DFT results

hydroxylated (101) surface of α-cristobalite SiO2, 4.9 OH nm⁻², all single silanols, reaction O-SiH3* + N2O → O-SiH2(OH)* + N2 (oxidant's insertion; following O-H* + SiH3(NiPr2) → O-SiH3* + HNiPr2; the grafted Si is bonded to one O of the surface), periodic surface cell, 1.63 nm² / r2SCAN+rVV10 (remark: not checked against measurements) / adsorption energy before reaction (negative if bound) -0.30 eV / reaction energy (from the separated reactants to the separated products) -4.07 eV / reaction energy (from the separated reactants to the separated products, at the best site found) -4.32 eV / reaction energy (from the separated reactants to the adsorbed products, before desorption) -4.23 eV / desorption energy of the gaseous product 0.17 eV
Cl-terminated Si(001)-(2×1) under +3.0% in-plane strain, reaction GeH4(g) + Cl* → H* + GeH3Cl(g) (exchange with a surface group; the two bonds swap partners) at a surface Si atom, periodic surface cell, 2.51 nm² / rev-vdW-DF2//r2SCAN+rVV10 (remark: not checked against measurements) / adsorption energy before reaction (negative if bound) -0.11 eV / reaction energy (from the separated reactants to the separated products) 0.27 eV / reaction energy (from the separated reactants to the adsorbed products, before desorption) 0.11 eV / desorption energy of the gaseous product 0.15 eV
Si0.5Ge0.5(100)-(2×1), with one H on each dimer atom, etch step Cl2(g) → Cl (on a further Si) + Cl (on a further Si), with the surface's Ge-Si and Ge-Si parted (the first reaction of Cl2 near the Ge-Ge back bond of (*Ge)2(*SiH)GeH), 1.22 nm² cell / RPBE//r2SCAN+rVV10 (remark: not checked against measurements; one random arrangement of the alloy) / adsorption energy before reaction (negative if bound) 0.07 eV